Computed values

Formula & Space group & Method & λ_dip (reflectance) [nm] & Reflectivity at the bottom of the spectral dip [%] \\
\hline
ScHfIr4Si2 & Amm2 & r2SCAN & 660 & 43 \\
SrLa2YIr & P4/mmm & r2SCAN & 660 & 47 \\
Fe2IrGa & F-43m & r2SCAN & 440 & 39 \\
Sc8Ni2Rh & C2/m & r2SCAN & 450 & 45 \\
Ca4RhAg & P4/mmm & r2SCAN & 480 & 53 \\
Sc4Au2ZnGa & R-3m & r2SCAN & 720 & 36 \\
YSc2RhGa3Ge2 & Amm2 & r2SCAN & 540 & 49 \\
HfZrMoNi & F-43m & r2SCAN & 410 & 44 \\
Y2MnCuC & P4/mmm & r2SCAN & 620 & 40 \\
Hf4CTe5 & C2/m & r2SCAN & 390 & 33 \\
Ti2ReOs & Fm-3m & r2SCAN & 470 & 50 \\
CaLaPtZn & Amm2 & r2SCAN & 510 & 42 \\
YMgZn17 & R3m & r2SCAN & 670 & 66 \\
Sc2ZrN2 & Immm & r2SCAN & 410 & 25 \\
Bf-titanium monoboride & - & r2SCAN & 520 & 40 \\
Mg2ZnIn & P4/mmm & r2SCAN & 710 & 68 \\